DFT results

two-atom system of uncharged Ca and Hf in free space, lowest state found, impact parameter b = 0, vs. E_cm by scalar-relativistic Hartree-Fock (remark: not checked against measurements) → turning-point distance for a collision energy of 300 eV 0.843 Å, turning-point distance for a collision energy of 1000 eV 0.605 Å, turning-point distance for a collision energy of 3000 eV 0.4314 Å